Simulation summary

An O atom (bonded to 1 In, 1 Ga and 2 Zn at 1.80 to 2.30 Å) in low-density a-InGaZnO4 (ρ = 5.24 g/cm³) (sample 6, generated by quenching, no defect introduced) was studied in HSE06 on r2SCAN geometries (remark: such values missed their lab check; a learned potential made the glass), where its quadrupole coupling C_Q of ¹⁷O equals 3.84 MHz.